First-principles data

formula; symmetry; system; theory; result
GeTe; R-3m; -; rVV10; density of states within about 0.2 eV of the Fermi level 0.057 states/eV per atom
Cd2 Se3 Te1 Zn2; Pm, #6; +4.5% shear strain between [001] and [010]; LAK; calculated band gap 1.46 eV
Al4 N1 P3; Amm2, #38; on the lattice of Ga4NP3; r²SCAN; "mean distance to the nearest neighbour 2.155 Å; mean distance from the Al site to its first shell of neighbours 2.223 Å"
Hf2GeN; P63/mmc; -2.4% biaxial strain in the (0001) plane; r2SCAN-L; volume 14.9 Å³/atom